Simulation summary

At the DFT (r2SCAN) level, a silicon atom occupying an iridium lattice site (Si<sub>Ir</sub>) in D019 MoIr<sub>3</sub> (substituted fraction x = 1/18) shows a density of states within about 0.4 eV of the Fermi level of 0.650 states/eV per atom. At the DFT (r2SCAN) level, LaAsS in Pnma shows a lattice constant a of 17.79 Å, a lattice constant b of 3.972 Å and a lattice constant c of 4.087 Å. At the DFT (r2SCAN) level, the TiPdAu (100) surface in I4mm (8.3 Å thin film) shows a work function of 4.25 eV. At the PBEsol+D3(BJ) level, the MgGa<sub>2</sub>SiN<sub>4</sub> (100) surface in I-42m (11.4 Å thin film) (remark: doubtful: it includes the strain energy of another functional's geometry) shows a surface energy of 3.83 J/m2. At the DFT (PBEsol) level, the CsNa<sub>2</sub>F<sub>3</sub> (010) surface in Immm (9.1 Å thin film) shows a calculated smallest direct gap of 5.146 eV. At the DFT (r2SCAN) level, a neutral Bi interstitial in La5As4Bi in I4/mmm (30-atom cell, from the pure elements) shows a defect formation energy of 3.05 eV. At the DFT (r2SCAN) level, neutral nickel on the arsenic site (Ni<sub>As</sub>) in NiZnAs in F-43m (relative to the pure elements, supercell of 24 atoms) shows a defect formation energy of 1.70 eV. According to DFT (r2SCAN), a neutral copper monovacancy (V<sub>Cu</sub>) in Co<sub>2</sub>Ni<sub>3</sub>Cu in P-3m1 (relative to the pure elements, supercell of 36 atoms) has a defect formation energy of 1.44 eV. At the MACE-MPA-0+D3(BJ) (machine-learned potential) level, AgGaP<sub>2</sub>SeS<sub>5</sub> in P1 shows an energy of formation of -0.38 eV/atom. According to optB86b-vdW, neutral aluminum on the nickel site (Al<sub>Ni</sub>) in Pt<sub>3</sub>Ni<sub>2</sub>CuAl<sub>6</sub> in Cmmm (relative to the pure elements, supercell of 24 atoms) (remark: doubtful: it includes the strain energy of another functional's geometry) has a defect formation energy of 1.55 eV. At the DFT (PBEsol) level, a (0001) film of CrPd3Cu3 (about 11 Å thick (on the ordered crystal's own axes), with Ti for the outermost Cr) shows a work function of 4.88 eV. At the DFT (PBEsol) level, a slab model of the (101) surface of Pt<sub>4</sub>Ag (~10 Å thick ({531} of the parent cubic lattice), outermost Pt replaced by Ni) shows a mean distance to the nearest neighbour of 2.551 Å, a height between the outermost atoms of 8.351 Å and a distance from a replaced site to the nearest atom of the rest of the film of 2.421 Å. According to DFT (r2SCAN), the (001) surface of V2Au in C2/m (17.7 Å film) has a density of states within about 0.2 eV of the Fermi level of 1.022 states/eV per atom. At the DFT (r2SCAN) level, MgSc<sub>6</sub>Cu<sub>5</sub> in Cmmm shows a calculated band gap of 0.00 eV. At the DFT (r2SCAN) level, a N atom occupying an O lattice site (N_O) in Ba2TiMoO6 in I4/mmm (sublattice concentration 1/18) shows a density of states within about 0.4 eV of the Fermi level of 0.317 states/eV per atom. At the DFT-LDA level, Rh substituting for Zn in ZnAl2O4 spinel in Fd-3m (1 in 8) shows a net spin moment of the cell of 3 μB and a largest spin moment on one atom of 2.179 μB. According to MS1, the hexagonal LaH<sub>3</sub>O<sub>3</sub> (0001) surface (5.7 Å thin film) has a surface energy of 0.59 J/m2. At the mBEEF level, CuAgIn<sub>2</sub>Sn<sub>2</sub>Se<sub>8</sub> in Imm2 (remark: doubtful: it includes the strain energy of another functional's geometry) shows an energy of formation of -0.37 eV/atom. According to OFR2, Ti<sub>4</sub>FeZn in P4/mmm has a density of states within about 0.2 eV of the Fermi level of 0.644 states/eV per atom. At the DFT (PBEsol) level, a manganese atom occupying a hafnium lattice site (Mn<sub>Hf</sub>) (14-fold site) in Hf<sub>3</sub>GaC in Cmcm (doped with 8.33% manganese) shows a spin polarisation near the Fermi level of 4.16 %. According to DFT-LDA, CuAgIn<sub>4</sub>Sb<sub>2</sub>Se<sub>4</sub> in C222 (remark: doubtful: it includes the strain energy of another functional's geometry) has an energy of formation of -0.22 eV/atom. According to PET-OMAD-S+D3(BJ) (machine-learned potential), a neutral sulfur monovacancy (V<sub>S</sub>) in Zn<sub>6</sub>S<sub>2</sub>Se<sub>3</sub>Te in P-4m2 (relative to the pure elements, supercell of 24 atoms) has a defect formation energy of 3.70 eV. At the PBEsol+U level, the YCuO<sub>3</sub> (100) surface in Pnma (6.2 Å thin film) shows an electron affinity of 5.55 eV. According to DFT (r2SCAN), the Cs<sub>2</sub>NiH<sub>4</sub> (100) surface in I4/mmm (12.2 Å thin film) has a calculated smallest direct gap of 1.462 eV.